First-principles data

HSE06 on r2SCAN geometries run on amorphous In-Zn-O with In:Zn = 1:2, defectless (remark: such values missed their lab check, which had only other elements; a learned potential made the glass) finished: ¹¹⁵In ⟨abs(C_Q)⟩ (mean over 7 quenched cells) = 200 MHz, mean absolute ¹¹⁵In quadrupolar coupling constant C_Q (minimum of 7 quenched samples) = 187 MHz, maximum over 7 quenched structures of the average absolute quadrupolar coupling C_Q for ¹¹⁵In = 216 MHz, 1σ scatter of the mean quadrupole coupling constant magnitude C_Q of ¹¹⁵In over 7 quenched samples = 12 MHz
HSE06 on r2SCAN geometries run on a-InGaZnO (In:Ga:Zn = 1:4:1), 12 In atoms, quenched structure 4, no defects (remark: such values missed their lab check, which had only other elements; a learned potential made the glass) finished: mean absolute ¹¹⁵In quadrupolar coupling constant C_Q over all sites = 212 MHz, ¹¹⁵In QCC C_Q (mean magnitude over the 3 atoms with an oxygen coordination number of 5) = 261 MHz, ¹¹⁵In QCC C_Q (mean magnitude over the 9 atoms with an oxygen coordination number of 6) = 195 MHz
DFT (r2SCAN) run on amorphous In-Ga-O with In:Ga = 1:2, defectless (remark: such values missed their lab check, which had only other elements; a learned potential made the glass) finished: ¹¹⁵In ⟨abs(C_Q)⟩ (mean over 8 quenched cells) = 220 MHz, mean absolute ¹¹⁵In quadrupolar coupling constant C_Q (minimum of 8 quenched samples) = 205 MHz, maximum over 8 quenched structures of the average absolute quadrupolar coupling C_Q for ¹¹⁵In = 240 MHz, 1σ scatter of the mean quadrupole coupling constant magnitude C_Q of ¹¹⁵In over 8 quenched samples = 12 MHz
HSE06 on r2SCAN geometries run on a-InGaZnO (In:Ga:Zn = 1:1:4), 12 In atoms, quenched structure 5, no defects (remark: such values missed their lab check, which had only other elements; a learned potential made the glass) finished: mean absolute ¹¹⁵In quadrupolar coupling constant C_Q over all sites = 183 MHz, ¹¹⁵In QCC C_Q (mean magnitude over the 8 atoms with an oxygen coordination number of 5) = 187 MHz, ¹¹⁵In QCC C_Q (mean magnitude over the 3 atoms with an oxygen coordination number of 6) = 167 MHz